Computed values

According to DFT (r2SCAN), the (100) surface of P2Sc3 (space group Pnma) (Sc termination above P and Sc) has a surface energy of 1.16 J/m².
At the DFT (r2SCAN) level, the (110) surface of cubic barium fluoride (space group Fm-3m) (BaF2 termination above BaF2) shows a surface energy of 0.50 J/m². When BaF2 (fluorite, Fm-3m) is measured, the surface energy is 0.28 J/m² (controlled cleavage).
At the DFT (r2SCAN) level, the (11-20) surface of delafossite copper indium oxide (space group R-3m) (CuInO2 termination above CuInO2) shows a surface energy of 1.08 J/m².
According to DFT (r2SCAN), the (100) surface of Ti2Ga3 (space group P4/m) (ending in half a plane of Ga over Ga and Ti) has a surface energy of 1.68 J/m².
At the r²SCAN+U level, the (010) surface of CaMnP2O7 (calcium manganese pyrophosphate) (space group P-1) (3 O termination above Ca) shows a surface energy of 0.46 J/m².
According to DFT (r2SCAN), the (001) surface of ordered Ga0.5Al1.5O3 (space group P-1) (Al2O4 termination above GaAl) has a surface energy of 0.83 J/m².
At the DFT (r2SCAN) level, the (001) surface of Al4Ca (space group I4/mmm) (half a layer of Ca termination above Al) shows a surface energy of 0.97 J/m².
At the r²SCAN+U level, the (110) surface of Cs2V5O13 (space group I4mm) (ending in O over O, half a plane of Cs, V and 2 O) shows a surface energy of 0.52 J/m².
At the r²SCAN+rVV10 level, the (10-1) surface of C16H6O8Zn2 (space group C2/c) (O termination above CO and H) shows a surface energy of 0.34 J/m².
According to DFT (r2SCAN), the (10-10) surface of In4Pt3Sr2 (space group P-62m) (PtIn termination above Sr) has a surface energy of 0.88 J/m².
According to DFT (r2SCAN), the (100) surface of Na2NiO2Rb (space group I4/mmm) (Na2NiO2Rb termination above Na2NiO2Rb) has a surface energy of 0.45 J/m².
At the DFT (r2SCAN) level, the (21-30) surface of GeN3Y4 (space group P63/mmc) (Ge (out of Y2GeN2) termination above 2 Y (out of Y4N2), 2 N (out of Y2GeN2), Y2Ge (out of Y2GeN2), Y2N2 (out of Y4N2), Y2N2 (out of Y2GeN2) and Y2GeN2) shows a surface energy of 1.47 J/m².
At the DFT (r2SCAN) level, the (10-10) surface of AlB2-type zirconium diboride (space group P6/mmm) (half a layer of Zr termination above B) shows a surface energy of 3.81 J/m².
At the DFT (r2SCAN) level, the (100) surface of B3Ba4CaN6 (space group Im-3m) (half a layer of Ba termination above N) shows a surface energy of 0.37 J/m².
According to DFT (r2SCAN), the (110) surface of Al12Si (space group Im-3) (ending in half a plane of Si over Al) has a surface energy of 0.85 J/m².
At the DFT (r2SCAN) level, the (001) surface of SrMg9Ga3 (space group C2/m) (ending in half a plane of MgGa over 2 Mg) shows a surface energy of 0.80 J/m².